Computed values

compound; system; theory; minimum Zr–Se interatomic distance in charge state +2 [Å]; distance of the Zr atom from the lattice site, charge +2 [Å]; minimum Zr–Se interatomic distance in charge state +1 [Å]; distance of the Zr atom from the lattice site, charge +1 [Å]
zincblende ZnSe; Zr substitutional on Zn (ZrZn); HSE; 2.54; 0.09; 2.59; 0.08